First-principles data

[rVV10] CePd₂Al₃In₅ in Cm (remark: doubtful: it includes the strain energy of another functional's geometry): energy relative to the composition-weighted average of CePd₂Al₈ and CePd₂In₈ in their C2/m forms = 47.78 meV atom⁻¹